First-principles data

We ran HSE on the (010) surface of Pd3NiZn2 in Cmmm (12.7 Å film) and found that its electronic density of states near the Fermi level (within about 0.2 eV) is 0.258 states/eV per atom, its spin polarisation in the vicinity of the Fermi level is 2.03 % and its maximum local spin moment is 1.044 μB.
We ran GGA-PBEsol on the Hf_Yb defect (3-fold site) in orthorhombic Yb₅Cu₂Cd in No. 69 (1-in-20 replacement) (remark: doubtful) and found that its electronic density of states near the Fermi level (within about 0.4 eV) is 4.843 states/eV per atom.
When the (110) surface of Ir3InAl2 in P4/mmm (4.2 Å film) is calculated with HSE, the electronic density of states near the Fermi level (within about 0.2 eV) is 0.454 states/eV per atom.
When monoclinic CuNiO₂ in No. 12 is calculated with GGA-PBEsol (remark: doubtful: it relaxed to a cell whose proportions differ from the given one's by over 8%), the electronic density of states near the Fermi level (within about 0.4 eV) is 0.506 states/eV per atom, the spin polarisation in the vicinity of the Fermi level is 67.68 % and the maximum local spin moment is 0.742 μB.
We ran BEEF-vdW on the Sn_Pd[0] defect in orthorhombic PdCuSn₄ in No. 69 (calculated in a cell of 24 atoms) (remark: doubtful) and found that its electronic density of states near the Fermi level (within about 0.4 eV) is 0.417 states/eV per atom.
When a neutral Si-on-Ti antisite in Fe4TiSi3 in P4/mmm (32-atom cell) is calculated with SG4, the theoretical energy separation between the highest filled and lowest empty states is 0.000 eV.
We ran r²SCAN on the (110) surface of tetragonal V₄MoIr₅ in No. 123 (7.7-Å-thick slab) and found that its electronic density of states near the Fermi level (within about 0.2 eV) is 1.115 states/eV per atom.
We ran GGA-PBEsol on the Pb_In defect (site 2 of 7) in rhombohedral In₇P₆As in No. 160 (1-in-21 replacement) (remark: doubtful) and found that its substitution energy is 1.32 eV.
We ran LDA on the (11-20) surface of hexagonal V₂RhC in No. 194 (4.2-Å-thick slab) and found that its workfunction is 4.21 eV.
We ran TM on a (110) film of Sr2Sn2Bi (about 9 Å thick (on the ordered crystal's own axes), with In for the outermost Sn) and found that its theoretical energy band gap is 0.00 eV.
We ran r²SCAN on orthorhombic Pt₂CoPdNi₁₂ in No. 42 and found that its ρ is 11.32 g cm⁻³, its mean nearest-neighbour distance is 2.474 Å, its unit-cell edge length a is 8.330 Å, its unit-cell parameter b is 10.12 Å, its lattice constant c is 8.768 Å and its average distance between Co and its 12 nearest neighbours is 2.486 Å.
We ran LDA on the Li_Cu defect (site 1 of 2) in rhombohedral Ag₃Cu₄ in No. 146 (25% Li doping) and found that its electronic density of states near the Fermi level (within about 0.4 eV) is 0.277 states/eV per atom.
When the P_S defect in hexagonal Ti₂N₂S in No. 194 (1-in-6 replacement) is calculated with LDA, the electronic density of states near the Fermi level (within about 0.4 eV) is 0.162 states/eV per atom.
We ran r²SCAN on the Ag_Cr[0] defect in cubic Rb₂AgCrCl₆ in No. 225 (calculated in a cell of 40 atoms) and found that its maximum local spin moment is 2.843 μB.
We ran LDA+SOC on a two-dimensional crystal of trigonal RhTeBr in No. 156 (2 layers thick) and found that its cleavage energy is 0.21 J/m².
We ran LDA on the (101) surface of tetragonal Hf₄TiZn₅ in No. 123 (9.5-Å-thick slab) (remark: doubtful: it includes the strain energy of another functional's geometry) and found that its surface energy σ is 2.65 J/m².